Computed values

[HISS] hexagonal ScHfSnN in P-6m2, no. 187: average DOS within approximately ±0.2 eV of the Fermi level = 0.283 states/eV per atom
[r2SCAN-L] Zr2InN in R-3m: average DOS within approximately ±0.2 eV of the Fermi level = 0.449 states/eV per atom, Fermi velocity averaged over the Fermi surface = 3.769 10⁵ m/s
[r²SCAN] tetragonal ordered Hf0.5Zr0.5RuSb in P-4m2, no. 115, uniaxial strain ε = +1.2% along [110]: average DOS within approximately ±0.2 eV of the Fermi level = 1.251 states/eV per atom, E_strained − E_unstrained = 1.476 meV atom⁻¹, uniaxial tensile stress (negative in compression) = 1.832 GPa
[LDA] IrPt3 in I4/mmm: average DOS within approximately ±0.2 eV of the Fermi level = 1.603 states/eV per atom, Fermi velocity averaged over the Fermi surface = 3.471 10⁵ m/s
[HSE] cubic CoIr7 in Fm-3m, no. 225: average DOS within approximately ±0.2 eV of the Fermi level = 0.561 states/eV per atom, DOS spin polarization near EF = -7.51 %, largest local spin magnetic moment μ_spin = 2.428 Bohr magnetons
[HSEsol] tetragonal Ti3In2Al in P4/mmm, no. 123: average DOS within approximately ±0.2 eV of the Fermi level = 0.561 states/eV per atom
[r²SCAN] hexagonal HfWCS in P-6m2, no. 187: average DOS within approximately ±0.2 eV of the Fermi level = 0.406 states/eV per atom
[TM] BaAl2Ga2 in I4/mmm, on the lattice of BaAl2Sn2 (remark: doubtful: the cell isn't fully relaxed): average DOS within approximately ±0.2 eV of the Fermi level = 0.432 states/eV per atom